First-principles data

- Sr2Pd3Ge [R-3m], (10-11)-oriented surface, terminated by a half layer of Pd, with Sr beneath: DFT (r2SCAN) work function 2.48 eV
- Mg2FeIr5B2 [P4/mbm], (100) surface, ending in B over Ir: DFT (r2SCAN) work function 5.19 eV